Calculated properties

Compound; Symmetry; Method; Result
RbTl2NbSe4; I-42m, No. 121; HSE06 hybrid DFT; lowest optical phonon at the zone centre (negative if imaginary) 27.40 cm⁻¹
LaCu2HgSi; I4mm, No. 107; r2SCAN meta-GGA; volume 19.2 Å³/atom